Task: estimate the vdW-DF2 result for Bi_Te in Ag₂Se₂SnTe [Cm] (substitution level 1/6) (remark: doubtful: it includes the strain energy of another functional's geometry).
Answer: ΔE_sub 0.64 eV

Task: estimate the HSE06 result for Na_Ba[0] (site 1 of 2) in Ba₃NaO₉Ta₂ [P3̄m1] (30 atoms per supercell, pure elements as reference) (remark: doubtful: it includes the strain energy of another functional's geometry).
Answer: formation enthalpy 5.98 eV

Task: estimate the SevenNet-0 (machine-learned potential) result for BaCuSbTe₃ [P2₁/m].
Answer: mean atomic volume 33.8 Å³ per atom

Q: What does r2SCAN give for Bi substituting for Al (next to 6 Al and 8 Ru) in Ru2Al3 [I4/mmm] (1 in 15)?
A: The density of states N(E) averaged over approximately EF ± 0.4 eV is 0.219 states/eV per atom.

Task: estimate the PET-OMAD-S (machine-learned potential) result for MgIrZn [I4mm].
Answer: compression modulus 113 GPa

Task: estimate the r2SCAN result for Cu substituting for Mg in MgCd2HgTe4 [Pm] (1 in 4) (remark: doubtful).
Answer: ΔE_sub 2.43 eV

Task: estimate the HSE06 result for a slab model of the (112̄0) surface of Mg₃Pd (roughly 12 angstroms thick) (remark: doubtful).
Answer: density of states N(E) averaged over approximately EF ± 0.2 eV 0.453 states/eV per atom

Task: estimate the TM result for Se_Br in Br₂CoH₄O₂ [C2/m] (substitution level 1/6).
Answer: cell spin magnetic moment 8.001 μB and largest atomic spin magnetic moment 2.558 μB

Task: estimate the HSE06 result for Lu_Pd in delafossite CoO₂Pd [R3̄m] (substitution level 1/7).
Answer: density of states N(E) averaged over approximately EF ± 0.4 eV 0.128 states/eV per atom

Q: What does v2-sregTM give for AuNb₃(110) [P4/mmm] (d_slab = 7.1 Å)?
A: The density of states N(E) averaged over approximately EF ± 0.2 eV is 0.951 states/eV per atom.

Q: What does r2SCAN give for Ag₂BGaO₄(100) [I4̄] (d_slab = 7.3 Å)?
A: The ionization potential (IP) is 5.67 eV.

Q: What does MACE-MPA-0 (machine-learned potential) give for SrAu2In [P63/mmc]?
A: The E_form is -0.59 eV/atom.

Task: estimate the r2SCAN result for Cu₂ScSi(001) [Cmcm] (d_slab = 9.5 Å).
Answer: surface energy γ 1.81 J/m2

Task: estimate the PBEsol result for Mg_Al in MAX-phase AlNTi₂ (substitution level 1/8).
Answer: density of states N(E) averaged over approximately EF ± 0.4 eV 0.461 states/eV per atom

Task: estimate the HSE06 result for the (010) surface of Mg2Cd3S2Se3 [Cm] (4.2 Å film).
Answer: average nearest-neighbor distance 2.456 Å, height difference between the highest and lowest nuclei in the film 2.848 Å and shortest interatomic distance 2.360 Å

Q: What does r²SCAN+rVV10 give for the (110) surface of Ta2Nb2Ru [I4/mmm] (6.8 Å film)?
A: The electron work function is 4.59 eV.